First-principles data

[r²SCAN] MgB2O4 in C2/c: net magnetic moment = 0.00 μB/atom
[r²SCAN] calcium ferrite-type CaAl2O4: net magnetic moment = 0.00 μB/atom
[r²SCAN] Mg3Fe20B6 in Fm-3m: net magnetic moment = 1.65 μB/atom
[r²SCAN] trigonal ThAlSi2 in P-3m1, no. 164: net magnetic moment = 0.00 μB/atom
[r²SCAN] trigonal Sc3Ga5TaO14 in P321, no. 150: net magnetic moment = 0.00 μB/atom
[r²SCAN] monoclinic Li7Ti5O12 in C2/m, no. 12: net magnetic moment = 0.00 μB/atom
[rev-vdW-DF2] monoclinic As2Se2S in C2/m, no. 12: net magnetic moment = 0.00 μB/atom
[r²SCAN] monoclinic SnVO2 in C2/m, no. 12 (remark: the magnetic order is undecided): net magnetic moment = 0.49 μB/atom
[r²SCAN+rVV10] LaPd5Sb in P4/mmm: net magnetic moment = 0.00 μB/atom
[r²SCAN] hexagonal Na2NbH6 in P-62m, no. 189: net magnetic moment = 0.00 μB/atom
[r²SCAN] orthorhombic Li2BeCl4 in Pnma, no. 62: net magnetic moment = 0.00 μB/atom
[r²SCAN+rVV10] tetragonal ZnIn2Se4 in I-4, no. 82: net magnetic moment = 0.00 μB/atom
[HSE06] Zn2Mn3O8 in P63mc (remark: the magnetic order is undecided): net magnetic moment = 0.69 μB/atom
[revTPSS] tetragonal Mn2ZnGa in P4/mmm, no. 123: net magnetic moment = 1.33 μB/atom
[r²SCAN] tetragonal LiSc4O5 in I4/m, no. 87: net magnetic moment = 0.00 μB/atom
[r²SCAN] orthorhombic ordered Mg0.5Cd0.5 in Pmma, no. 51: net magnetic moment = 0.00 μB/atom